monoclinic scandium hafnium nitride (Sc2Hf2N3) (space group C2/m, monoclinic) by OFR2 (remark: doubtful: it includes the strain energy of another functional's geometry) => formation enthalpy -1.85 eV/atom
monoclinic Zr6CN5 (space group C2/m, monoclinic) by r2SCAN => formation enthalpy -1.87 eV/atom
orthorhombic intermetallic Pd2Cu7AlSn2 (space group Imm2, orthorhombic) by PET-OMat-S (machine-learned potential) => formation enthalpy -0.19 eV/atom
La4Zn3Ga (space group R-3m) by r2SCAN => formation enthalpy -0.40 eV/atom
triclinic intermetallic Sr4Ca6PdIr3 (space group P1, triclinic) by SOGGA11 (remark: doubtful: it includes the strain energy of another functional's geometry) => formation enthalpy -0.16 eV/atom
HfPdSi (space group Pnma) by SevenNet-0 (machine-learned potential) => formation enthalpy -0.96 eV/atom
Tl2ZrBr6 (space group C2/m) by PET-OMat-S (machine-learned potential) => formation enthalpy -1.36 eV/atom
trigonal Pb2CdSeTe2 (space group P3m1, trigonal) by MS1 (remark: doubtful: it includes the strain energy of another functional's geometry) => formation enthalpy -0.37 eV/atom